Crystal & Space group & Functional & Remark & ΔH$_{f}$ [eV atom⁻¹] \\
\hline
ScB$_{5}$N$_{6}$ & R32 & DFT-LDA & doubtful: it includes the strain energy of another functional's geometry & -1.45 \\
MgAgZnPb & F$\bar{4}$3m & optB88-vdW & doubtful: it includes the strain energy of another functional's geometry & 0.09 \\
SnZnSSe & P$\bar{6}$m2 & PET-OMat-S (machine-learned potential) & doubtful: it includes the strain energy of another functional's geometry & -0.37 \\
BaIr2B2 & I4/mmm & RPBE & doubtful: it includes the strain energy of another functional's geometry & -0.55 \\
Pb$_{3}$Hg$_{3}$Se$_{2}$Te$_{4}$ & P3m1 & DFT (PBEsol) & - & -0.16 \\
PtZrSe$_{4}$ & P$\bar{3}$m1 & PET-MAD-S 1.6 (machine-learned potential) & doubtful: it includes the strain energy of another functional's geometry & -1.01 \\
Pb$_{2}$ZrTiO$_{6}$ & Fm$\bar{3}$m & DFT (PBE) & doubtful: it includes the strain energy of another functional's geometry & -2.33 \\
Li$_{5}$CuCl$_{6}$ & C2/m & DFT-LDA & - & -1.75 \\